DFT results

Formula  Case  Theory  Remark  Ionization energy [eV]
GeS  sheet, on the lattice of GeSe  rev-vdW-DF2  -  5.4
ordered In0.5Ga0.5S  2D sheet  optB86b-vdW  doubtful  6.7
BiTeI  sheet, -1% biaxial strain in its plane  DFT-r2SCAN  doubtful  6.2
SnSeS  2D sheet  RPBE  -  6.2
WSSe  2D sheet  DFT-r2SCAN  doubtful  6.0
MnBiSbTe4  2D sheet  WC  -  4.4
SnAs2Se2Te2  sheet  DFT (LDA)  doubtful  4.9
Bi2Te3 (bismuth telluride)  2D sheet  SCAN  -  5.5
WMoTe4  sheet, -1.2% biaxial strain in its plane  LDA+SOC  -  4.8
ZnGeBr6  2D sheet, at the lattice parameters of CdGeBr6  HSE06@PBE  -  7.9
In2Sb2S3Te2Se  2D sheet  DFT-PBE  doubtful  5.0
calcium cadmium chloride (CaCdCl4)  2D sheet, uniaxially strained in-plane by -3%, normal to a shortest lattice vector  revPBE+D3  -  8.1